Mg3As2 (Ia-3), Li on Mg's site by r²SCAN with HSE06 band edges (remark: further charges may be stable) => number of unpaired spins in charge state 0 1, number of unpaired spins in charge state -1 0.00
MgCN2 (R-3m), Li on Mg's site, in the growth that favours it most by r²SCAN with HSE06 band edges (remark: further charges may be stable) => defect formation energy of the 0 charge state for EF at the valence band edge 2.48 eV, defect formation energy of the -1 charge state for EF at the valence band edge 3.43 eV